DFT results

formula	case	theory	remark	result
amorphous SiO2 surface with OH at an areal density of 4.1 nm⁻²	C atom (in a molecule with no bond to the surface; bonded to 2 C and F; one of 2 alike) of intact adsorbed hexafluorobutadiene, areal coverage of 0.69 per square nanometer	HSE06 ΔSCF on r2SCAN+rVV10 geometries	its lab check passed, but had no case like this; one small patch, and a learned potential made the glass; the surface is metastable, as it has a lower form	BE(C 1s) relative to E_vac of the surface prior to adsorption (single-line experimental calibration) 293.56 eV
clean Ru(0001)	C atom (bonded to 3 H and Si; one of 3 alike) of intact adsorbed SiMe3(OEt), areal coverage of 0.99 per square nanometer	r2SCAN ΔSCF on r2SCAN+rVV10 geometries	its lab check passed, but had no case like this; at best metastable, as a reacted form is lower; the hole is probably overscreened in this small cell; a charge-transfer final state, so the main line may lie higher	C 1s core-level binding energy relative to EF (calibrated against one experimental peak) 285.17 eV